Simulation summary

Si0.5Ge0.5(100), with OH on each dimer's Si and H on its Ge, on alternate sides of the row, MoCl5 adsorbed, 1.22 nm² cell, gas at 10 Pa by transition-state theory on optB88-vdW//r²SCAN+rVV10 (remark: not checked against measurements; one random arrangement of the alloy) -> log10(equilibrium coverage) of the molecularly adsorbed species at 250 °C, as a fraction of sites and with reactions neglected 0.0